Task: estimate the r2SCAN result for Mg1 Sc2 (P6/mmm, #191).
Answer: calculated density 2.71 g/cm3, E<sub>coh</sub> 3.14 eV/atom and N(E<sub>F</sub>) 1.184 per eV per atom